Simulation summary

CsLaS2O8 in P-3m1, no. 164; SevenNet-0 (machine-learned potential); energy of formation: -2.15 eV per atom
NaMgBi in F-43m, no. 216; AM05; energy of formation: -0.29 eV per atom